WS2, S PKA, 2H polytype, bonded to 3 W, 150-atom cell at 0 K, at r2SCAN+rVV10's lattice, kicked along [0.7 0.3 -1 0.48], 31° from pointing at a bonded neighbour, on a line that passes 0.8 Å from the S atom 4.4 Å ahead, one trajectory after a recoil of 56.3 eV by PBEsol on r2SCAN geometries (remark: not checked against measurements) => excess energy of the relaxed damaged cell over the undamaged cell 6.06 eV
Sb2Te3, Sb PKA, tetradymite structure, bonded to 6 Te, 140-atom cell at 0 K, at r2SCAN+rVV10's lattice, kicked about 3° off [000-1], 49° from pointing at a bonded neighbour, on a line that passes 2.3 Å from the Sb atom 4.0 Å ahead, one trajectory after a recoil of 5.76 eV by PBEsol on r2SCAN geometries (remark: not checked against measurements) => excess energy of the relaxed damaged cell over the undamaged cell 2.74 eV
WSe2, recoiling Se atom, 2H polytype, bonded to 3 W, 150-atom cell at 0 K, at r2SCAN+rVV10's lattice, kicked along [-1 0.24 0.76 0.03], 38° from pointing at a bonded neighbour, on a line that passes 1.0 Å from the Se atom 3.1 Å ahead, one trajectory after a recoil of 27.1 eV by r2SCAN (remark: not checked against measurements) => excess energy of the relaxed damaged cell over the undamaged cell 6.87 eV
InGaZnO4, O PKA, layered, Ga/Zn-ordered structure, axes b < a < c, bonded to 2 Ga and 2 Zn, 182-atom cell at 0 K, kicked along [-0.03 -1 -0.16], 44° from pointing at a bonded neighbour, on a line that passes 0.7 Å from the Ga atom 3.9 Å ahead, one trajectory after a recoil of 17.2 eV by r2SCAN (remark: not checked against measurements) => excess energy of the relaxed damaged cell over the undamaged cell 6.19 eV
AlF3, Al PKA, α-AlF3 structure, bonded to 6 F, 176-atom cell at 0 K, kicked along [1 -0.14 -0.86 -0.18], 22° from pointing at a bonded neighbour, on a line that passes 0.5 Å from the F atom 4.1 Å ahead by r2SCAN molecular dynamics (remark: not checked against measurements) => stored energy E_stored of the relaxed displacement damage from a primary knock-on atom of 56.3 eV 5.52 eV, stored energy E_stored of the relaxed displacement damage from a primary knock-on atom of 61.6 eV 13.77 eV
GaP (F-43m), Ga PKA, bonded to 4 P, 144-atom cell at 0 K, kicked about 3° off [100], 53° from pointing at a bonded neighbour, on a line that passes 1.8 Å from the P atom 4.2 Å ahead, one trajectory after a recoil of 18.8 eV by RPBE on r2SCAN geometries (remark: not checked against measurements) => excess energy of the relaxed damaged cell over the undamaged cell 6.16 eV
ordered In0.5Ga0.5As, Ga PKA, CuAu-ordered zinc blende structure, bonded to 4 As, 144-atom cell at 0 K, kicked along [0.32 -1 -0.62], 23° from pointing at a bonded neighbour, on a line that passes 1.0 Å from the As atom 2.3 Å ahead by r2SCAN molecular dynamics (remark: not checked against measurements) => stored energy E_stored of the relaxed displacement damage from a primary knock-on atom of 24.8 eV 5.78 eV
Si2N2O, Si PKA, sinoite structure, axes c < b < a, bonded to 3 N and 1 O, 200-atom cell at 0 K, kicked along [-1 -0.34 0.94], 36° from pointing at a bonded neighbour, on a line that passes 0.9 Å from the N atom 3.8 Å ahead, one trajectory after a recoil of 32.6 eV by PBEsol on r2SCAN geometries (remark: not checked against measurements; run without spin, though a magnetic state lies lower) => excess energy of the relaxed damaged cell over the undamaged cell 14.61 eV